Simulation summary

When monoclinic AlAsGaIn2P3 (Cm) is calculated with PBEsol (remark: doubtful), the average electronic part of the relative permittivity is 10.92 and the directionally averaged long-wavelength refractive index is 3.305.
When rhombohedral C6In3LuN12 (R3) is calculated with PBEsol, the average electronic part of the relative permittivity is 4.120, the directionally averaged long-wavelength refractive index is 2.030 and the signed birefringence (n_ε − n_ω) is 0.625.